Within r²SCAN, Ba3Ir4Sn16 in #139 is found to have a nearest neighbours (Ir–Sn) of 2.67 Å, a nearest neighbours (Sn–Sn) of 2.76 Å and a nearest neighbours (Ba–Sn) of 3.80 Å.
Within r²SCAN, ZrCr6P4 in P-6m2 is found to have a nearest neighbours (Cr–P) of 2.33 Å and a nearest neighbours (Zr–P) of 2.78 Å.
Within r2SCAN+U, Zn(VO)2(PO4)2 in #43 is found to have a nearest neighbours (P–O) of 1.52 Å, a nearest neighbours (V–O) of 1.64 Å and a nearest neighbours (Zn–O) of 2.19 Å.
BaCaMgF6 in #163 was studied in r²SCAN, where its nearest neighbours (Mg–F) equals 2.00 Å, its nearest neighbours (Ca–F) equals 2.24 Å and its nearest neighbours (Ba–F) equals 2.62 Å.
Within r²SCAN, Zr4NiRu3 in #47 is found to have a nearest neighbours (Zr–Ni) of 2.79 Å and a nearest neighbours (Zr–Ru) of 2.81 Å.
Within r²SCAN, SrPtNpO6 in #163 is found to have a nearest neighbours (Pt–O) of 2.02 Å, a nearest neighbours (Np–O) of 2.08 Å and a nearest neighbours (Sr–O) of 2.51 Å.
Within r²SCAN, BeGaAlSe4 in #82 is found to have a nearest neighbours (Be–Se) of 2.27 Å, a nearest neighbours (Al–Se) of 2.41 Å and a nearest neighbours (Ga–Se) of 2.41 Å.
Ba2CuAu6Si in #166 was studied in r²SCAN, where its nearest neighbours (Au–Si) equals 2.45 Å, its nearest neighbours (Cu–Au) equals 2.55 Å and its nearest neighbours (Ba–Au) equals 3.52 Å.
ScMnB4 in #55 was studied in r²SCAN, where its nearest neighbours (B–B) equals 1.71 Å, its nearest neighbours (Mn–B) equals 2.16 Å and its nearest neighbours (Sc–B) equals 2.47 Å.
Within r²SCAN, Au3Ge in Pmm2 is found to have a nearest neighbours (Au–Ge) of 2.89 Å and a nearest neighbours (Au–Au) of 2.91 Å.
Within r²SCAN, Zr5FeBi2 in #55 is found to have a nearest neighbours (Zr–Fe) of 2.39 Å and a nearest neighbours (Zr–Bi) of 3.00 Å.
Within r²SCAN, HfMnZn11 in #12 is found to have a nearest neighbours (Zn–Zn) of 2.51 Å, a nearest neighbours (Mn–Zn) of 2.54 Å and a nearest neighbours (Hf–Zn) of 3.00 Å.
Within r2SCAN+rVV10, CsAgPuBr5 in C2/c is found to have a nearest neighbours (Ag–Br) of 2.67 Å, a nearest neighbours (Pu–Br) of 2.86 Å and a nearest neighbours (Cs–Br) of 3.53 Å.
Within r²SCAN, Nb2VRu3 in #123 is found to have a nearest neighbours (V–Ru) of 2.55 Å and a nearest neighbours (Nb–Ru) of 2.74 Å.
Mg3NiPt2 in Cmmm was studied in r²SCAN, where its nearest neighbours (Mg–Pt) equals 2.67 Å and its nearest neighbours (Mg–Ni) equals 2.69 Å.
Within r²SCAN, ScCu2Au8 in #12 is found to have a nearest neighbours (Cu–Au) of 2.68 Å and a nearest neighbours (Sc–Au) of 2.83 Å.